C9H15NO2 (P1) was studied in r2SCAN+rVV10, where its a-axis electron effective mass equals 1.9 m0 and its electron effective mass along a direction 10° from [001] equals 26 m0.
Within r2SCAN+rVV10, BiN3S4Cl4 (P-1) is found to have an electron effective mass along a direction 3° from [100] of 3.9 m0 and a me* at 11° from [011] of 34 m0.
Within r2SCAN+U, V3O5F (P-1) is found to have a me* at 14° from [111] of 0.79 m0, a me* at 2° from [11−1] of 2.4 m0 and a me* at 2° from [1−10] of 11 m0.
Within r2SCAN+rVV10, SrCaAg2Cl6 (R3) is found to have an in-plane (ab) electron effective mass of 0.44 m0 and a c-axis electron effective mass of 0.42 m0.